K2CdP2O7 in C2; r2SCAN+U, scaled to measurement; Mn²⁺ emission energy (r2SCAN+U) 2.08 eV
orthorhombic TlMgCl3 (thallium magnesium trichloride) in Pnma, orthorhombic, ion: Mn2+; r2SCAN+U, scaled to measurement; Mn²⁺ emission energy (r2SCAN+U) 1.83 eV